With r²SCAN, we obtain for Ba$_{3}$In$_{4}$Pt$_{4}$ (space group Immm, orthorhombic) a plasma frequency ω$_{p}$ of 3.29 eV, a r.m.s. Fermi speed of 5.37 ×10⁵ m/s, an electrical resistivity times electron MFP of 25.2 ×10⁻¹⁶ Ω m², a lowest plasma frequency ω$_{p}$ of 2.65 eV, an ω$_{p}$,max of 3.88 eV and a ρλ product along the best axis of 17.7 ×10⁻¹⁶ Ω m².